Calculated properties

Compound  Symmetry  Case  Theory  Electronic density of states near the Fermi level (within about 0.4 eV) [states/eV per atom]
La2Pd3InSn4  P-4m2  neutral In-on-Sn antisite (site 1 of 3), 30-atom cell  GGA-PBEsol  0.395